| compound | system | method | remark | E_a relative to separately adsorbed reactants [eV] |
|---|---|---|---|---|
| CHCHCHCHCHO* + O* → CHCHCHCCHO* + OH* step on the (111) surface of Ir | - | RPBE//rev-vdW-DF2 | - | 1.16 |
| the reaction NH* + O* → OH* + N* on Al/Co-terminated CoAl(110) | - | RPBE//rev-vdW-DF2 | - | 1.41 |
| NH3(a) + Br(a) → NH2(a) + HBr(a) on TaSi2(10-12) (Si-terminated) | - | rev-vdW-DF2 | this method missed its lab check | 1.40 |
| the reaction Me-amd* + O* → CH3NC(CH3)NCH2* + OH* on Ru(0001) | Me-amd: N,N'-dimethylacetamidinate | RPBE//rev-vdW-DF2 | - | 1.41 |
| conversion of adsorbed Ti(NH2)Br3 and adsorbed hydrogen into adsorbed Ti(NH2)Br2 and adsorbed HBr on N/Ti-terminated TiN(100) | - | RPBE//rev-vdW-DF2 | freeing the products takes more than this barrier; only an estimate, as no saddle converged; a reactant or product has no intact minimum | 1.92 |
| conversion of adsorbed Ni(C2H5)Cl and adsorbed hydrogen into adsorbed NiCl and adsorbed C2H6 on Al/Ni-terminated NiAl(110) | - | RPBE//rev-vdW-DF2 | the saddle is only one stage's, and another may be higher; DFT didn't follow the whole path | 0.29 |
| conversion of surface-bound MoO2F2 and Si(CH3)3 into surface-bound MoO2F and SiF(CH3)3 on Mo(110) | - | RPBE//rev-vdW-DF2 | a lower minimum lies just before the saddle; only an estimate, as no saddle converged; further bonds break past the saddle | 1.76 |
| RhH(CO)2* + H* → Rh(CO)2* + H2* step on the (111) surface of Rh | - | r2SCAN+rVV10//rev-vdW-DF2 | the same calculation in rev-vdW-DF2 missed its lab check; the barrier may be too low, as DFT didn't follow the whole path; the slab's lower magnetic state isn't used | 1.36 |
| adsorbed NH2 + adsorbed O → adsorbed NH + adsorbed OH on Al-terminated θ-CuAl2(001) | - | r2SCAN+rVV10//rev-vdW-DF2 | the same calculation in rev-vdW-DF2 missed its lab check; the saddle has no imaginary mode on a rigid slab | 1.59 |
| the reaction Al(CH3)3I* + TiI3* → Al(CH3)2I* + Ti(CH3)I3* on Al-terminated Al3Ti(110) | - | RPBE//rev-vdW-DF2 | only an estimate, as no saddle converged | 0.76 |
| conversion of surface-bound N(CH3)2 and N2H4 into surface-bound HN(CH3)2 and NH2NH on W(110) | - | r2SCAN+rVV10//rev-vdW-DF2 | the same calculation in rev-vdW-DF2 missed its lab check | 0.61 |
| CH2C* + O* → CHC* + OH* step on the (111) surface of Cu | - | RPBE//rev-vdW-DF2 | - | 0.83 |